Computed values

With DFT-r2SCAN, we obtain for Ca<sub>5</sub>Ga<sub>2</sub>As (space group I4/mcm, no. 140) a d<sub>NN</sub>(Ga–Ga) of 2.52 Å, a minimum Ca–Ga interatomic distance of 3.10 Å and a minimum Ca–As interatomic distance of 3.27 Å.

Calculations on YMnGe<sub>3</sub> (space group P6<sub>3</sub>/mmc, no. 194) with DFT-r2SCAN yield a minimum Mn–Ge interatomic distance of 2.52 Å and a minimum Y–Ge interatomic distance of 3.07 Å.

With DFT-r2SCAN, we obtain for CaTcF6 (space group R-3) a minimum Tc–F interatomic distance of 1.94 Å and a minimum Ca–F interatomic distance of 2.25 Å.

Calculations on Ba2Ag2CuZnF14 (space group C2/c) with r2SCAN+U yield a minimum Cu–F interatomic distance of 1.91 Å, a minimum Zn–F interatomic distance of 2.02 Å, a minimum Ag–F interatomic distance of 2.06 Å and a minimum Ba–F interatomic distance of 2.66 Å.

With DFT-r2SCAN, we obtain for Pd<sub>5</sub>AuIn<sub>3</sub> (space group P6<sub>3</sub>/mcm, no. 193) a minimum Pd–In interatomic distance of 2.62 Å, a d<sub>NN</sub>(Au–Au) of 2.81 Å and a d<sub>NN</sub>(Pd–Pd) of 2.81 Å.

With r2SCAN+rVV10, we obtain for HfNb<sub>2</sub>Te<sub>4</sub>Se<sub>2</sub> (space group P3m1, no. 156) a minimum Hf–Se interatomic distance of 2.69 Å and a minimum Nb–Te interatomic distance of 2.81 Å.

Calculations on MnGa2MoO6 (space group C2/c) with r2SCAN+U yield a minimum Ga–O interatomic distance of 1.82 Å, a minimum Mo–O interatomic distance of 1.97 Å and a minimum Mn–O interatomic distance of 2.15 Å.

With DFT-r2SCAN, we obtain for AgV<sub>4</sub>Se<sub>8</sub> (space group F-43m, no. 216) a minimum V–Se interatomic distance of 2.47 Å and a minimum Ag–Se interatomic distance of 2.52 Å.

Calculations on Mg2Pd8Pt3 (space group P-1) with DFT-r2SCAN yield a d<sub>NN</sub>(Pd–Pd) of 2.74 Å, a minimum Mg–Pd interatomic distance of 2.75 Å, a d<sub>NN</sub>(Pt–Pt) of 2.75 Å and a minimum Pd–Pt interatomic distance of 2.76 Å.

Calculations on YZn<sub>9</sub>Al<sub>2</sub> (space group I4<sub>1</sub>/amd, no. 141) with DFT-r2SCAN yield a d<sub>NN</sub>(Zn–Zn) of 2.53 Å, a minimum Zn–Al interatomic distance of 2.59 Å and a minimum Y–Zn interatomic distance of 3.24 Å.

With r2SCAN+rVV10, we obtain for C3H9AlCl3P (space group P2_1/m) a minimum C–H interatomic distance of 1.09 Å, a minimum C–P interatomic distance of 1.81 Å and a minimum Al–Cl interatomic distance of 2.14 Å.

With DFT-r2SCAN, we obtain for Sc4Si3 (space group I-43d) a minimum Sc–Si interatomic distance of 2.71 Å.